We ran r2SCAN ΔSCF on HSE06 geometries on a Si atom (bonded to 1 H at 1.46 Å, 1 O at 1.64 Å and 2 Si at 2.33 to 2.35 Å; 0.7 Å into the Si from the interface) in a stack of SiO₂/Si(001) (model 3) (remark: atoms' shifts narrowly missed their lab check; one small model of the interface; the frozen core made Si's shifts 12% too large in test molecules) and found that its Si 2p CLS vs. mean BE inside the Si is 0.99 eV.